First-principles data

Ca2AlGaO5 [Cm] by LDA (remark: doubtful: it includes the strain energy of another functional's geometry) -> mixing energy relative to Ca2Al2O5 and Ca2Ga2O5 in the Fmmm structure 1.249 meV/atom